Calculated properties

## Pt<sub>6</sub>Ba<sub>2</sub>SiB (#166)
DFT (r2SCAN) results
principal component of the electric field gradient at the platinum site: -23.4 ×10²¹ V/m²
electric field gradient asymmetry η at the platinum nucleus: 0.26

## MgAuAl (Pnma)
DFT (r2SCAN) results
principal component of the electric field gradient at the gold site: 21.1 ×10²¹ V/m²
electric field gradient asymmetry η at the gold nucleus: 0.63

## PbAu2Cl8 (I422)
r2SCAN+rVV10 results
principal component of the electric field gradient at the gold site: 1.10 ×10²¹ V/m²
electric field gradient asymmetry η at the gold nucleus: 0.88
magnitude of C<sub>Q</sub>(Au): 14.5 MHz
highest NQR transition frequency for Au: 8.13 MHz

## ZnPtPd (#65)
DFT (r2SCAN) results
principal component of the electric field gradient at the platinum site: 5.09 ×10²¹ V/m²
electric field gradient asymmetry η at the platinum nucleus: 0.48

## SnIrRhLaP (#129)
DFT (r2SCAN) results
principal component of the electric field gradient at the iridium site: -9.99 ×10²¹ V/m²
electric field gradient asymmetry η at the iridium nucleus: 0.00
magnitude of C<sub>Q</sub>(Ir): 197 MHz
highest NQR transition frequency for Ir: 98.5 MHz

## InRhPt<sub>2</sub> (#123)
DFT (r2SCAN) results
principal component of the electric field gradient at the platinum site: -7.11 ×10²¹ V/m²
electric field gradient asymmetry η at the platinum nucleus: 0.47

## Au<sub>2</sub>Mg<sub>2</sub>Sr (#123)
DFT (r2SCAN) results
principal component of the electric field gradient at the gold site: -16.5 ×10²¹ V/m²
electric field gradient asymmetry η at the gold nucleus: 0.00
magnitude of C<sub>Q</sub>(Au): 218 MHz
highest NQR transition frequency for Au: 109 MHz

## AuCeFrSe<sub>3</sub> (#63)
r2SCAN+rVV10 results
principal component of the electric field gradient at the gold site: -9.23 ×10²¹ V/m²
electric field gradient asymmetry η at the gold nucleus: 0.01
magnitude of C<sub>Q</sub>(Au): 122 MHz
highest NQR transition frequency for Au: 61.0 MHz

## Ba8Pt4Au (Cm)
DFT (r2SCAN) results
principal component of the electric field gradient at the gold site: -4.90 ×10²¹ V/m²
electric field gradient asymmetry η at the gold nucleus: 0.57
magnitude of C<sub>Q</sub>(Au): 64.8 MHz
highest NQR transition frequency for Au: 34.1 MHz

## Hf3Pt4Si4 (Immm)
DFT (r2SCAN) results
principal component of the electric field gradient at the platinum site: -9.71 ×10²¹ V/m²
electric field gradient asymmetry η at the platinum nucleus: 0.35

## AlAuNb<sub>4</sub> (#65)
DFT (r2SCAN) results
principal component of the electric field gradient at the gold site: 27.1 ×10²¹ V/m²
electric field gradient asymmetry η at the gold nucleus: 0.63
magnitude of C<sub>Q</sub>(Au): 359 MHz
highest NQR transition frequency for Au: 191 MHz

## AuRb<sub>6</sub>I<sub>5</sub> (#12)
r2SCAN+rVV10 results
principal component of the electric field gradient at the gold site: 0.164 ×10²¹ V/m²
electric field gradient asymmetry η at the gold nucleus: 0.84
magnitude of C<sub>Q</sub>(Au): 2.17 MHz
highest NQR transition frequency for Au: 1.20 MHz